La2Ag3Sn2 in C2/m by DFT-r2SCAN => La 5d PDOS at E_F (states/eV/La atom) 0.94, La 4f PDOS at E_F (states/eV/La atom) 0.089, Ag 4d PDOS at E_F (states/eV/Ag atom) 0.071, Sn 5s PDOS at E_F (states/eV/Sn atom) 0.019, Sn 5p PDOS at E_F (states/eV/Sn atom) 0.53
Ce2VWN6 in P2_1/c by DFT-r2SCAN => Ce 5d PDOS at E_F (states/eV/Ce atom) 0.041, Ce 4f PDOS at E_F (states/eV/Ce atom) 0.81, V 3d PDOS at E_F (states/eV/V atom) 0.83, W 5d PDOS at E_F (states/eV/W atom) 0.39, N 2p PDOS at E_F (states/eV/N atom) 0.070
Ti4PdZn5 in P4/mmm by DFT-r2SCAN => Ti 3d PDOS at E_F (states/eV/Ti atom) 0.75, Pd 4d PDOS at E_F (states/eV/Pd atom) 0.17, Zn 3d PDOS at E_F (states/eV/Zn atom) 0.011
Mg2Ir5B2As in P4/mbm by DFT-r2SCAN => Ir 5d PDOS at E_F (states/eV/Ir atom) 0.31, B 2p PDOS at E_F (states/eV/B atom) 0.090, As 4s PDOS at E_F (states/eV/As atom) 0.14, As 4p PDOS at E_F (states/eV/As atom) 0.25